Computed values

anatase TiO2 with 3 Ti replaced by Te in a supercell of 8 formula units (stress-free P1 structure, one SQS configuration) was studied in DD-PBE0 on r²SCAN+rVV10 geometries (remark: not checked against measurements; the anatase cell is partly reconstructed), where its theoretical VBM–CBM gap equals 3.9 eV.

monoclinic (P21/c) Hf0.5Zr0.5O2 with Ce on 6.25% of the cation sites (clamped to the polar phase's (001) plane at +1% biaxial strain, in its own lowest orientation, one quasi-random Hf15Zr15Ce2O64 cell) was studied in HSE06 on r²SCAN+rVV10 geometries (remark: not checked against measurements), where its theoretical VBM–CBM gap (counting any defect levels) equals 4.1 eV.

Within HSE06 on r²SCAN+rVV10 geometries, Ca+Ti co-substituted GaN in the zinc blende structure (cation site fractions: Ca 8.33%, Ti 8.33%) (zero stress, one Ga40Ca4Ti4N48 special quasirandom structure (SQS)) (remark: this method missed its lab check) is found to have a theoretical VBM–CBM gap (counting any defect levels) of 2.8 eV.

Within LDA on r²SCAN+rVV10 geometries, bulk wurtzite AlN (stress-free) (remark: not checked against measurements) is found to have a theoretical VBM–CBM gap of 4.3 eV.

polar orthorhombic (Pca21) ZrO2 with Ti on 6.25% of the cation sites ((111) film at +3% biaxial strain, one quasi-random Zr30Ti2O64 cell) was studied in HSE06 on r²SCAN+rVV10 geometries (remark: not checked against measurements; the polar phase is strongly distorted), where its theoretical VBM–CBM gap (counting any defect levels) equals 4.8 eV.

Gd-doped polar orthorhombic Hf0.5Zr0.5O2 (Pca2₁) with Gd on 6.25% of cation sites and charge-compensating vacancies on 1.56% of O sites (zero pressure, single Hf15Zr15Gd2O63 SQS realization, uniform (no nucleation or domain walls) switching through the tetragonal phase) was studied in HSE06 on r²SCAN+rVV10 geometries (remark: the tetragonal structure is distorted; 4f levels left out), where its theoretical VBM–CBM gap (at the transition state) equals 5.3 eV.

Within DFT (LDA), wurtzite GaN containing 4.17 at.% ytterbium relative to total cations (zero stress, one Ga46Yb2N48 special quasirandom structure (SQS)) (remark: the same calculation in HSE06 missed its lab check; 4f levels left out) is found to have a theoretical VBM–CBM gap (counting any defect levels) of 2.2 eV.

tetragonal HfO2:Gd,Nb (P42/nmc, 3.12% Gd and 3.12% Nb relative to all cations) (zero stress, one Hf30GdNbO64 special quasirandom structure (SQS)) was studied in HSE06 on r²SCAN+rVV10 geometries (remark: not checked against measurements; 4f levels left out), where its theoretical VBM–CBM gap (counting any defect levels) equals 5.0 eV.

Within DFT (LDA), an anatase cell of 8 TiO2 units in which scandium replaces 2 of the titanium atoms and chlorine replaces 2 of the oxygen atoms (most stable arrangement identified, P1 cell fully relaxed at 0 GPa) (remark: not checked against measurements) is found to have a theoretical VBM–CBM gap of 2.4 eV.

Within HSE06 on r²SCAN+rVV10 geometries, monoclinic Hf0.5Zr0.5O2 (P21/c) (coherent with the (001) plane of the polar phase at -1% biaxial strain, in its own most stable orientation, one SQS supercell (Hf16Zr16O64)) (remark: not checked against measurements) is found to have a theoretical VBM–CBM gap of 5.5 eV.

Within DFT (PBEsol), the polar Pca2₁ phase of ZrO2 with 6.25 cat.% Si (coherent with the (001) plane of the polar phase at -1% biaxial strain, in its own most stable orientation, one SQS supercell (Zr30Si2O64)) (remark: not checked against measurements) is found to have a theoretical VBM–CBM gap (counting any defect levels) of 3.7 eV.

Within HSE06 on r²SCAN+rVV10 geometries, the polar Pca2₁ phase of ZrO2 with 6.25 cat.% Ge ((111) film, +2% biaxial strain, one Zr30Ge2O64 SQS, lowest-barrier unconstrained switching path found, 32 f.u.) (remark: the polar phase is strongly distorted) is found to have a theoretical VBM–CBM gap (at the transition state) of 5.5 eV.